Calculated properties

We ran r2SCAN+rVV10 on AuCu3-type LaBi₃ and found that its imaginary part of the interband dielectric function at 3 eV is 14 and its imaginary part of the interband dielectric function at 5 eV is 5.9. We ran r2SCAN+U shifted to the HSE06 gap on K₂Fe(SO₄)₂·2H₂O [P1̄] and found that its long-wavelength refractive index is 1.58, its electronic dielectric constant is 2.50, its real part of the complex refractive index at 589 nm is 1.59, its birefringence Δn at long wavelengths is 0.022, its optical anisotropy Δn (589 nm) is 0.023 and its Abbe value is 70. When Sr₂FeCuSn₄ [Amm2] is calculated with r2SCAN, the elastic stiffness C11 is 97.8 GPa, the elastic stiffness C12 is 29.5 GPa, the elastic stiffness C13 is 45.6 GPa, the elastic stiffness C22 is 69.4 GPa, the elastic stiffness C23 is 35.8 GPa and the elastic stiffness C33 is 99.2 GPa. We ran HSE06 on Co3(SeO3)3·H2O [P-1] and found that its maximum absolute local magnetic moment on Co (atomic-sphere integration) is 2.63 μ_B. We ran r2SCAN on ordered Hf₀.₅Ti₀.₅O₂ [P1] and found that its nearest-neighbour Ti–O distance is 1.85 Å and its nearest-neighbour Hf–O distance is 2.01 Å. We ran r2SCAN on NaCu₂PSe₄ [I4̄2m] and found that its energy above the ground-state hull is 27 meV atom⁻¹, its E_coh per atom is 3.22 eV/atom and its calculated density is 4.61 g/cm3. When Ba₄BiOTe [Cmcm] is calculated with r2SCAN+rVV10, the 450 nm reflectance is 26 %, the 550 nm reflectance is 28 %, the 633 nm reflectance is 24 % and the 650 nm reflectance is 23 %. We ran r2SCAN+rVV10 on C37H18Cl12O6P2 [R3] and found that its theoretical direct gap Eg^dir is 3.21 eV. We ran r2SCAN on Nb₆VAl [Cmmm] and found that its real part ε1 of the complex permittivity for 633 nm light is -7.5 and its optical dielectric constant (imaginary part, 633 nm) is 27. When ordered CuInSe₀.₅S₁.₅ [C2] is calculated with r2SCAN, the Se 4p-band center vs. VBM (occupied states) is -3.57 eV, the electron occupation of the 3p subshell per sulfur atom is 4.8 and the S 3p-band center vs. VBM (occupied states) is -4.12 eV. When LaPdP [I41md] is calculated with r2SCAN, the EFG tensor eigenvalue Vzz for La is -4.81 ×10²¹ V/m², the EFG asymmetry parameter η at the La site is 0.15, the La quadrupolar coupling constant CQ (absolute value) is 23.9 MHz, the highest zero-field quadrupole resonance frequency of the La nuclei is 5.12 MHz, the EFG tensor eigenvalue Vzz for P is -2.78 ×10²¹ V/m² and the EFG asymmetry parameter η at the P site is 0.32. We ran r2SCAN+rVV10 on Ba₃P₃I₂ [Pnma] and found that its N_5d(EF) of Ba in states/(eV·Ba atom) is 0.11, its N_3p(EF) of P in states/(eV·P atom) is 0.32 and its N_5p(EF) of I in states/(eV·I atom) is 0.015. When C₁₃H₉BrN₂ [P1̄] is calculated with r2SCAN+rVV10, the nearest-neighbour C–H distance is 1.08 Å, the nearest-neighbour C–N distance is 1.16 Å, the C–C nearest-neighbor distance is 1.36 Å and the nearest-neighbour C–Br distance is 1.91 Å. We ran r2SCAN on CaSc₂Ga₉ [P4/mmm] and found that its imaginary part of the interband dielectric function at 3 eV is 11 and its imaginary part of the interband dielectric function at 5 eV is 6.6. When Zr2TiNiPd3As4 [Pm] is calculated with r2SCAN, the EFG tensor eigenvalue Vzz for Ti is -1.37 ×10²¹ V/m², the EFG asymmetry parameter η at the Ti site is 0.28, the Ti quadrupolar coupling constant CQ (absolute value) is 8.16 MHz, the highest zero-field quadrupole resonance frequency of the Ti nuclei is 1.73 MHz, the EFG tensor eigenvalue Vzz for Ni is 3.44 ×10²¹ V/m² and the EFG asymmetry parameter η at the Ni site is 0.31. When CaAg6Sn6 [Immm] is calculated with r2SCAN, the density of states at the Fermi level is 0.33 per eV per atom. When Fr₂KInSb₂ [Ibam] is calculated with r2SCAN+rVV10, the ΔHf is -0.60 eV/atom. We ran HSE06 on TiIr2Be [Fm-3m] and found that its theoretical band gap is 0.35 eV. When La2IrAgAl [P21/m] is calculated with r2SCAN, the shear modulus G is 14.3 GPa, the Young's modulus E is 39.6 GPa, the Poisson's ratio σ is 0.39, the calculated density is 8.09 g/cm3, the B is 58.1 GPa and the AU is 2.7. When CdGa₂I₆ [R3] is calculated with r2SCAN+rVV10, the I 5p-band center vs. VBM (occupied states) is -1.95 eV. When ScRhAu₂ [P4/mmm] is calculated with HSE06, the theoretical band gap is 0.00 eV. When C6H6N4 [P21/c] is calculated with r2SCAN+rVV10 shifted to the HSE06 gap, the optical absorption edge at 1 μm⁻¹ (direct transitions only) is 4.63 eV, the theoretical absorption edge offset above Eg is 0.02 eV, the optical absorption edge at 10 μm⁻¹ (direct transitions only) is 4.82 eV, the direct absorption coefficient at 589 nm is 0.00 per μm and the ideal solar conversion efficiency of a 0.5 micron thick PV cell without phonon-assisted absorption is 0.0 %. We ran r2SCAN on Li₂Mg₂RhPdZn₂ [P4̄m2] and found that its ρλ figure of merit along the worst transport axis is 11.3 ×10⁻¹⁶ Ω m². We ran r2SCAN on CuScSe₂ [P2₁/c] and found that its mean atoms-in-molecules (AIM) basin volume for Cu is 14.0 Å^3, its mean atoms-in-molecules (AIM) basin volume for Sc is 10.8 Å^3 and its mean atoms-in-molecules (AIM) basin volume for Se is 29.2 Å^3.